Calculated properties

According to ωB97M-V//ωB97X-D3(BJ), gaseous GaBr3(CO) (name: tribromo(carbonyl)gallium) has a bromine 4p content of the orbital vacated by vertical electron removal of 100 % and a r_rms (ionized orbital, vertical ionization) of 2.3 Å.
At the r2SCAN + Boltzmann transport with a constant mean free path level, eta-AuSn4 (Ccce) (r2SCAN structure, axes c < a < b) (remark: not checked against measurements) shows a Δρ⊥/ρ0 (orbital, averaged over three axes, Bλ = 100 T·nm) of 5.1 %, a Δρ⊥/ρ0 (orbital, averaged over three axes, Bλ = 1000 T·nm) of 92 %, a three-axis-averaged longitudinal orbital magnetoresistance at Bλ = 100 T·nm of 2.3 % and a three-axis-averaged longitudinal orbital magnetoresistance at Bλ = 1000 T·nm of 31 %.
At the DFT-r2SCAN level, an antimony-on-gallium substitution (Sb(Ga)) in ordered Ga0.125Al0.875N (Cm) (ordered alloy) shows a QTAIM charge of the Sb atom with the defect in the +2 charge state of 2.41 e, a QTAIM charge of the Sb atom with the defect in the +1 charge state of 1.88 e, a QTAIM charge of the Sb atom with the defect in the 0 charge state of 1.49 e, a QTAIM charge of the Sb atom with the defect in the -1 charge state of 0.93 e and a QTAIM charge of the Sb atom with the defect in the -2 charge state of 0.33 e.
At the LAK + Boltzmann transport with a constant relaxation time level, V3GeN (Cmcm) (relaxed using the r2SCAN functional, a the shortest axis and b the longest) (remark: the same calculation in r2SCAN missed its lab check on Hall coefficients for a constant mean free path; a lower, magnetic state may exist; a component's sign depends on the scattering that is assumed) shows a weak-field ordinary Hall coefficient at 295 K with the magnetic field along the a axis of -1.48 ×10⁻¹⁰ m³/C, an initial slope dρ_H/dB of the ordinary Hall resistivity for B ∥ b at 295 K (negative if electron-like) of -1.56 ×10⁻¹⁰ m³/C, a low-field ordinary Hall coefficient RH at 295 K for B ∥ c of -5.07 ×10⁻¹⁰ m³/C and an ordinary Hall effect (OHE) coefficient averaged over orientations at 295 K (weak field, negative for electrons) of -2.70 ×10⁻¹⁰ m³/C.
At the DFT-HSE06 level, a selenium-on-nitrogen substitution (Se(N)) in β-silicon nitride (2c site, 3-fold coordinated by silicon, average site–Si distance 1.73 Å) (remark: the host's gap may be too narrow; this method missed its lab check) shows a (2+/+) charge transition level above the VBM of 0.34 eV, a (2+/+) charge transition level below the CBM of 5.43 eV, a (+/-) charge transition level above the VBM of 3.73 eV and a (+/-) charge transition level below the CBM of 2.04 eV.
According to r2SCAN+rVV10, perovskite SrSnO3 ((001) film at +3% biaxial strain, space group Pnma) (remark: not checked against measurements) has an avg. bond distance for Sr of 2.704 Å, a shortest Sr bond length of 2.537 Å, a Sr effective coordination number of 8.3, a maximum atomic displacement of Sr relative to its ideal position of 0.15 Å, an avg. bond distance for Sn of 2.079 Å and a shortest Sn bond length of 2.029 Å.
At the RPBE//r2SCAN+rVV10 level, the reaction La* + 3 F* + 2 Zn(C2H5)2(g) → La vacancy + LaF(C2H5)2(g) + 2 ZnF(C2H5)(g) at a top La atom (originally bonded to 9 F) on (0001) surface of LaF3 (in-plane supercell area: 1.33 nm2) (remark: r2SCAN+rVV10 missed its lab check on which materials etch) shows an overall reaction energy per removed atom of 6.10 eV.
According to HSE06 on r2SCAN+rVV10 geometries, a 5-layer stack of MoS2 in AbA BaB AcA CbC BcB stacking (sites lettered from the bottom, anions in capitals) (remark: not checked against measurements) has a ΔV (electrostatic potential averaged over atomic sites, layer 2 − layer 1, counted from the bottom) of 6.7 mV, a ΔV (electrostatic potential averaged over atomic sites, layer 3 − layer 2, counted from the bottom) of -50.7 mV, a ΔV (electrostatic potential averaged over atomic sites, layer 4 − layer 3, counted from the bottom) of -52.3 mV and a ΔV (electrostatic potential averaged over atomic sites, layer 5 − layer 4, counted from the bottom) of -7.6 mV.
According to ωB97M-V//ωB97X-D3(BJ), Si2HCl5⁻(g) → SiHCl2SiCl2(g) + Cl⁻(g) (parent molecule: pentachlorodisilane) (remark: not checked against measurements) has a dissociation energy (T = 0 K) of 2.10 eV.
At the r2SCAN on r2SCAN+rVV10 geometries level, a C atom (in C6H19N2Si, which has no bond to the surface; bonded to 3 H and N; C-N 1.49 Å; one of 3 alike) of reacted SiMe2(NMe2)2 (turned into C6H19N2Si (with H from the slab, with no bond to the surface)) on TiN(111) covered by 2/3 ML O + 1/3 ML OH, both on the N sites that continue the bulk lattice (surface concentration Γ = 1.08 nm⁻²) (remark: an idealized termination; other products may be lower; the hole is probably overscreened in this small cell; a charge-transfer final state, so the main line may lie higher) shows a C Bader charge (core-hole state, incl. hole charge) of -0.84 e and an adsorbate's uptake of Bader electrons in response to core ionisation (overstates the charge transfer) of 0.61.
At the RPBE on r2SCAN+rVV10 geometries level, a shorted capacitor of polar (Pca21) HfO2 (111) between W-ended WN(0001) electrodes (6 cation planes thick, NiAs-type WN strained to fit the film, abrupt single-domain model, polarization counted from cubic fluorite) (remark: the same calculation in r2SCAN+rVV10 missed its lab check; the electrode is strained by up to 5.0%; includes any change in the interface's bonding) shows a change in electron Schottky barrier height on polarization reversal (P away from minus toward the electrode) of -0.67 eV.
At the RPBE//r2SCAN+rVV10 level, the reaction HF(g) → HF(surface, split or whole) on otherwise bare amorphous Al2O3 slab carrying 9.9 adsorbed HF per nm² (in-plane supercell area: 1.11 nm2) (remark: not checked against measurements; a rebuilt layer, which a real surface needn't reach; one patch of a glass that a learned potential made; the slab may be too thin) shows a ΔEr averaged over coverage from 0 to this value of -1.10 eV and an average reaction energy from 7.2 per nm² to this coverage of -0.97 eV.
According to r2SCAN+rVV10, bis(ethylcyclopentadienyl)ruthenium adsorbed on a full inhibitor layer of 1-octanethiol (bound by OctSH → C8H17S* + ½ H2; 6.1 per nm²), less one molecule per cell, on bare copper(111) (1.48 nm² periodic slab model) has a closest C···H contact, C of the molecule to H of an inhibitor of 2.61 Å, a h(Ru) of the precursor above the uppermost heavy atom of the unperturbed layer of 2.3 Å and a total Bader charge of the adsorbed molecule of 0.01 e.
At the r2SCAN with HSE06 band edges level, an antimony-on-yttrium substitution (Sb(Y)) in YAG (yttrium aluminum garnet) (Ia-3d) (remark: a charge may not be stable) shows a ZPL of the conduction-band-to-defect transition (initial charge state +1) of 3.82 eV, a reorganisation energy λ for electron capture by a centre of charge +1 of 1.10 eV, an average phonon energy for electron capture in charge state +1 of 72 meV, a lower bound to the Huang-Rhys S factor for electron capture at a centre in charge state +1 of 15.2, a classical barrier for electron capture by multiphonon emission at a center of charge +1 of 1.70 eV and an emission linewidth at 300 K for electron capture by the +1 charge state of 0.70 eV.
At the transition-state theory on HSE06-D3(BJ)//r2SCAN+rVV10 level, the reaction SiH2Cl2(g) → SiHCl2* + H* (dissociative adsorption; SiHCl2 goes to the C atom and H to the Si atom) at an atom of a step's edge and the lower terrace's nearest (bare C and bare Si) on otherwise H-covered 4H-SiC(0001) with bilayer steps (2.62 nm² cell) (remark: r2SCAN+rVV10 missed its lab check on barriers; a barrierless path may exist; a lower path may exist) shows a log10 of the reaction rate per free site in s⁻¹ from the gas at 1 Torr and 1100 °C of 3.5, a log10 of the reaction rate per free site in s⁻¹ from the gas at 1 Torr and 1350 °C of 3.2 and a log10 of the reaction rate per free site in s⁻¹ from the gas at 1 Torr and 1600 °C of 3.1.
According to r2SCAN+rVV10, the 180° domain wall on the (110) plane in tetragonal PbTiO3 (with a and b clamped to SrTiO3) has a Pb mean bond length (domain interior) of 2.656 Å, a Ti mean bond length (domain interior) of 2.008 Å, a lav(Pb), domain wall of 2.830 Å, a lav(Ti), domain wall of 2.004 Å, an avg. Pb bond length, DW migration TS of 2.831 Å and an avg. Ti bond length, DW migration TS of 2.002 Å.
At the a mean-field microkinetic model on rev-vdW-DF2 (worse than guessing on published processes) level, thermal ALD of IrSi on Si-terminated IrSi(011) (axes b < a < c) from Ir(acac)(CO)2, then SiCl4, then H2 (doses: 10 Pa for 2 s then 100 Pa for 10 s then 100 Pa for 10 s, with 5 s purges, acac: acetylacetonate) (remark: this model missed its lab check; growth from the precursor alone may be false; the precursor already loosens a ligand as it lands; the model has no sink for the precursor's carbon, so any that stays limits growth; saturation is unsure, as dense layers rebuild the surface; unlimited, CVD-like growth from an endless supply of gas, off the film's composition, with solid SiO2 favoured) shows a net Ir gain per ALD cycle at a substrate temperature of 400 °C of 34 atoms/nm² and a net Si gain per ALD cycle at a substrate temperature of 400 °C of 0.80 atoms/nm².
According to LAK + Boltzmann transport with a constant mean free path, SrAu5 (P6/mmm) (r2SCAN structure) (remark: the same calculation in r2SCAN missed its lab check) has a Hall carrier density at 295 K from the absolute value of the average Hall coefficient of 2.32 ×10²² cm⁻³ and a Hall mobility per nm of mean free path at 295 K of 2.16 cm2/V·s.
At the r2SCAN+rVV10//rev-vdW-DF2 level, the reaction Ni(Me-amd)* + O* → Ni(CH3NC(CH3)NCH2)* + OH* on Ni(111) (Me-amd: N,N'-dimethylacetamidinate) (remark: the same calculation in rev-vdW-DF2 missed its lab check) shows an energy barrier measured from the isolated adsorbed reactants of 1.18 eV.
At the PBE0-D3(BJ)/SMD//B3LYP-D4 level, the aqueous cleavage of the Zn-O bond of Zn(OH)(H2O)2-OZn(OH)(H2O)2 (a cluster model of an oxide of In, Ga, Zn or Sn, such as IGZO or ITO) by H2SO4 (3 further explicit waters, etchant at 1 mol/L, its parts already together, a path on which the metal first binds the new group) (remark: this method missed its lab check; includes the metal's uptake of water; the metal may hold too few waters; forms with a further bridge, which can be much lower, were left out) shows a Gibbs free energy of the reactant complex relative to the separated reactants at 25 °C of -116.6 kJ/mol, a Gibbs free energy change at 25 °C from the separated reactants to transition state 1 (Zn-O bond-forming step) of -104.7 kJ/mol, a relative Gibbs energy ΔG of the intermediate (bond uncleaved, incoming non-water group bound to the metal, 25 °C, separated reactants as zero) of -116.3 kJ/mol, a ΔG(TS2, Zn–O cleavage + H transfer) vs. separated reactants at 25 °C of -84.8 kJ/mol and a ΔG of the product complex vs. separated reactants (25 °C) of -101.9 kJ/mol.
At the RPBE//rev-vdW-DF2 level, the bond scission of adsorbed Al(CH3)3F that gives Al(CH3)2F* and CH3* on the Al-terminated (110) surface of Al3Ti shows a reaction barrier measured from the adsorbed reactant of 0.31 eV.
According to ωB97X-D3(BJ), the gas-phase reaction C6H5NH2 + Si(OH)3(Si(OH)3) → SiH(OH)3 + Si(OH)3(NHC6H5) (second reactant: a molecular model of an oxygen vacancy, which is an Si-Si bond; surface modeled: silica) has an interatomic distance R(H-Si) of the newly created bond in the first product of 1.48 Å, a H–Si Mayer bond order in the first product (new bond) of 0.96, a Si-N distance (new bond, second product) of 1.71 Å, a Mayer bond index for the Si-N bond formed in the second product of 1.13 and a Hirshfeld atomic charge of Si in the second reaction product of 0.55 e.
According to r2SCAN+rVV10, a polar o-phase (Pca21) Hf0.5Zr0.5O2 (101) film with 8 layers of metal ions and vacuum on both sides (P ∥ c, alternating Hf/Zr planes, 1×2 cell, 1 OH⁻ (+ face) and 1 H⁺ (− face) adsorbed per 74 Å²) (remark: not checked against measurements) has a ⟨q_Bader⟩ of cations in cation layer 7 (numbered from the surface that P points to) of 2.67 e and a ⟨q_Bader⟩ of cations in cation layer 8 (numbered from the surface that P points to) of 2.61 e.
According to DFT-r2SCAN, an O atom (bonded to 2 In and 1 Ga; 3.70 Å from the defect) at interstitial H (charge +1; as a hydroxyl; nearest metals In at 2.6 Å, In at 2.7 Å, In at 2.8 Å, Ga at 2.9 Å and In at 3.5 Å) in a-In-Ga-O (cation ratio In:Ga = 3:1) (remark: not checked against measurements; a learned potential made the glass; without the cell's charged background, about 0.2 eV higher per unit of positive charge; with the core hole its sign may differ) has an initial-state O 1s core-level shift (CLS) from the mean O binding energy in the defect-free film of 0.19 eV and a change in the atom's initial-state O 1s binding energy on introducing the defect of 0.03 eV.
According to HSE06//r2SCAN+rVV10, AlN(10-10), with one F on each top Al and one H on each top N, after adsorbing 1.1 HF per nm² (in-plane supercell area: 0.93 nm2) has a valence band maximum of the slab's upper half relative to vacuum of -9.20 eV and a vacuum-referenced CBM projected on the upper half of the slab of -3.16 eV.
According to DFT (LDA), tetragonal HfO2 (P42/nmc) (in-plane cell vectors of the polar phase's (011) plane scaled by +3% biaxial strain, own orientation of lowest energy) (remark: the same calculation in r2SCAN+rVV10 missed its lab check; the tetragonal cell is distorted, and is tetragonal only on average) has a mean static k value at fixed strain of 24.6, a zero-frequency out-of-plane permittivity, strain-clamped, with in-plane fourfold axis of 29.7, a lowest principal static dielectric constant at constant strain of 19.0, a middle eigenvalue of the static dielectric tensor at fixed strain of 24.9 and an ε_max^S (static, largest principal value) of 29.7.
According to RPBE + a wind-force scattering model, the vacancy-mediated Lu self-diffusion jump in lutetium monosilicide (LuSi) (Cmcm) (migration path of 3.75 Å, initial-to-final site vector (0, 0, -1) in crystal coordinates) (remark: the same calculation in r2SCAN missed its lab check; its sign is often wrong in transition metals) has a wind effective valence times resistivity, K, with the current parallel to the atomic jump (negative sign for a wind force along the electron flow) of -213 micro-ohm cm.
According to ωB97M-V//PBE0-D3(BJ), the gas-phase reaction Al(C2H5)2(hfac) → AlH(C2H5)(hfac) + C2H4 (hfac: hexafluoroacetylacetonate) (remark: not checked against measurements) has an enthalpy of reaction at 298 K of 126.1 kJ/mol.
At the harmonic transition-state theory on optB88-vdW//rev-vdW-DF2 level, the elementary step *BF → *B + *F on Rh(111) (remark: the same calculation in rev-vdW-DF2 missed its lab check on barriers) shows a log10 of the rate constant of the forward reaction in s⁻¹ at 200 °C of -14.4, a log10 of the rate constant of the forward reaction in s⁻¹ at 300 °C of -9.6, a log10 of the rate constant of the forward reaction in s⁻¹ at 400 °C of -6.3 and a log10 of the reverse rate constant in s⁻¹ at 300 °C, per site at unit coverages of 7.9.
According to ωB97M-V without VV10//ωB97X-D3(BJ), gaseous SbH2 (name: antimony dihydride) has a μ of 0.27 D.
According to rev-vdW-DF2//r2SCAN+rVV10, the etch step (*Si)2(*SiF)SiF + HF(g) → (*Si)(*SiF)SiF2 + *SiH (HF breaking the Si-Si back bond; biaxially strained by +2%) on (100) silicon with a 2×1 dimer reconstruction and every dimer atom singly F-terminated (lateral cell size: 1.23 nm²) (remark: r2SCAN+rVV10 missed its lab check on barriers) has a reaction barrier measured from the adsorbed initial state of 1.44 eV, a saddle-point energy relative to the separated-reactant asymptote of 1.08 eV and a ΔE‡_rev of 1.81 eV.
At the r2SCAN+rVV10 level, an O atom (bonded to 3 Ir of the surface) of reacted N2O (split into N2 (on Ir) and O (on Ir)) on Ir(111) surface with a 1/4 ML (2×2) oxygen overlayer in fcc hollow sites (surface concentration Γ = 0.98 nm⁻²) (remark: other products may be lower) shows a bond length between adsorbate O and surface Ir of 2.06 Å and a height above the topmost non-hydrogen atom of the adsorbate-free surface of 0.2 Å.